First-principles data

- beta-SiC, boron substitutional on silicon (B_Si), 3C polytype, charge 0, spin 1/2, about C3v symmetry, nucleus: B with 3 C at 1.65 to 1.66 Å, part of the defect, 2.42 Å from the atom with the most spin: DD-PBE0 on HSE06 geometries isotropic hyperfine parameter a for ¹¹B -0.39 MHz, A_dip(¹¹B) (A∥ = A_iso + 2A_dip) 2.06 MHz, C_Q(¹¹B) 3.73 MHz, atomic spin population (Voronoi partitioning) 0.028 electrons
- m-ZrO2(-111) hydroxylated with 4.5 bridging OH nm⁻², reaction C4H9S* + H2 → BuSH + H* at a full inhibitor layer of butanethiol (bound by BuSH + OH* → C4H9S* + H2O; 3.0 per nm²), lateral cell area: 1.33 nm²: r2SCAN+rVV10 (remark: this method missed its lab check on layers' densities and losses; the reference surface relaxed to a lower form; the surface rearranged as it relaxed) final-state energy with products adsorbed, relative to reactants at infinite separation 0.74 eV, ΔE_r for non-interacting reactants going to non-interacting products 1.93 eV, desorption energy of the gaseous by-product 1.19 eV